First-principles data

crystal	symmetry	functional	compression modulus [GPa]
tetragonal ZnHgMg2Se4	I-42m, tetragonal	PBEsol	52
rhombohedral ScHI2	R3m, rhombohedral	PET-OMat-S+D3(BJ) (machine-learned potential)	30
hexagonal Mn2Te3	P6_3/mcm, hexagonal	PBEsol	39
Sn2Ge4Te5S	Pm	MACE-MPA-0 (machine-learned potential)	16
orthorhombic Mo2V	Cmcm, orthorhombic	PET-MAD-S 1.6 (machine-learned potential)	186
tetragonal ordered Mg1.5Zn0.5In	P4/mmm, tetragonal	MACE-MPA-0 (machine-learned potential)	41
tetragonal AgV2Zr3	P4/mmm, tetragonal	PBEsol	122
monoclinic Ga4Cu2P2SeS3	C2, monoclinic	HSE06	79